a Ga dangling bond (backed by three N) with added O near the interface of SiO2 on the polar faces of Al0.25Ga0.75N, 0.6 Å into the Al0.25Ga0.75N from interface 1, the metal face, (0001), of Al0.25Ga0.75N against SiO2; HISS (remark: one site in one model; a metastable level in HSE06; a lower structure may be missing; the passivant also bonds to other atoms; the same calculation in HSE06 missed its lab check); E_t − E_v (0/-1), Al0.25Ga0.75N 1.42 eV
Al-vacancy defect near the interface between Al2O3 and Al0.25Ga0.75N(0001), 3.4 Å deep in Al0.25Ga0.75N from interface 1, the Ga-polar (0001) face of Al0.25Ga0.75N in contact with Al2O3, 4-fold N coordinated; TASK (remark: one site in one model; one charge is only metastable; the defect moves or rebonds away from this site; the same calculation in HSE06 missed its lab check); E_t − E_v (+4/+3), Al0.25Ga0.75N -0.77 eV
V_Ga-H complex near the interface of Si3N4 on polar Al0.25Ga0.75N faces, 3.2 Å deep in Al0.25Ga0.75N, measured from interface 1, its cation face (0001) adjoining Si3N4; TASK (remark: one site in one model; the same calculation in HSE06 missed its lab check); E_t − E_v (0/-1), Al0.25Ga0.75N 0.94 eV; E_t − E_v (-1/-2), Al0.25Ga0.75N 1.42 eV